First-principles data

Task: estimate the HSE06 hybrid DFT result for Ba3Sr2Ge2N6 (#12).
Answer: theoretical electronic band gap 2.25 eV

Task: estimate the r2SCAN meta-GGA result for vanadium monosulfide (VS) (#59).
Answer: theoretical electronic band gap 0.66 eV

Q: What does r2SCAN meta-GGA give for MgCr2O4 (Fd-3m) (temperature: 300)?
A: The four-phonon scattering fraction for heat-carrying modes at 300 K from the Boltzmann transport equation with r2SCAN is 4.6 % and the phonon mean-free-path at a normalised accumulated thermal conductivity of 0.5 at 300 K (Peierls–Boltzmann equation, r²SCAN) is 224.2 nm.

Task: estimate the r2SCAN+rVV10 result for the (101) facet of nitrosyl fluoride (NOF) (#62).
Answer: surface energy 0.15 J m-2